Computed values

| Compound | Case | Method | Remark | E<sub>B</sub>(C 1s) (adsorbate-free surface E<sub>vac</sub> = 0, calibrated to one experimental line) [eV] |
|---|---|---|---|---|
| amorphous SiO<sub>2</sub> with a surface OH density of 4.1 nm⁻² | C atom (in a molecule with no bond to the surface; bonded to 2 H, N and C) of intact adsorbed BuNH2, coverage 0.69 per nm² | r2SCAN ΔSCF on r2SCAN+rVV10 geometries | its lab check passed, but had no case like this; one small patch, and a learned potential made the glass; the surface is metastable, as it has a lower form | 291.36 |